DFT results

compound  case  functional  remark  result
biaxially strained Cl-covered Si(001)-(2×1), ε = −3.0%  reaction H2(g) + Cl* → H* + HCl(g) (exchange with a surface group; the two bonds swap partners) at a surface Si atom, 2.22 nm² cell  r2SCAN+rVV10  not checked against measurements  activation barrier (from the adsorbed state) 2.10 eV; transition-state energy (relative to the separated reactants) 2.07 eV; reverse barrier (from the adsorbed products) 1.49 eV
monoclinic ZrO2(-111) with a bridging hydroxyl coverage of 4.5 OH/nm²  reaction O-Zr(NMe2)3* + O3 → O-Zr(NMe2)2(NMeCH2-OOOH)* (oxidant's insertion; following O-H* + Zr(NMe2)4 → O-Zr(NMe2)3* + HNMe2; the grafted Zr is bonded to two O of the surface), 1.33 nm² cell  ωB97M-V//r2SCAN+rVV10  not checked against measurements; a higher saddle may lie on the way; a lower path may exist; an electron probably moves on adsorption; one determinant describes ozone poorly; the surface has already gained unpaired spins  activation barrier (from the adsorbed state) 1.48 eV
(101)-oriented alpha-cristobalite SiO2 with a silanol number of 4.9 OH/nm2 (all single silanols)  reaction O-SiHCl2* + NH2 → O-SiCl2* + NH3 (hydrogen abstraction by a radical; following O-H* + SiHCl3 → O-SiHCl2* + HCl; the grafted Si is bonded to one O of the surface), 1.63 nm² cell  HSE06-D3(BJ)//r2SCAN+rVV10 with a ωB97M-V cluster correction  not checked against measurements; depends by tenths of an eV on whether the radical is hydrogen-bonded; depends on whether the radical takes a hydrogen bond  activation barrier (from the adsorbed state) 0.23 eV; transition-state energy (relative to the separated reactants) 0.19 eV; reverse barrier (from the adsorbed products) 0.95 eV; overall barrier (largest rise from any state to a later one, desorption included) 0.23 eV
amorphous Si3N4 film surface with NH2 and NH site densities of 4.3 and 4.3 nm⁻², respectively  reaction N-H* + Si2H6 → N-SiH3* + SiH4, 1.16 nm² cell  ωB97M-V//r2SCAN+rVV10  r2SCAN+rVV10 missed its lab check on barriers; a lower path may exist; its edge-sharing tetrahedra may be unusually reactive; one patch of a glass that a learned potential made; the slab has a lower form  activation barrier (from the adsorbed state) 1.46 eV; transition-state energy (relative to the separated reactants) 0.89 eV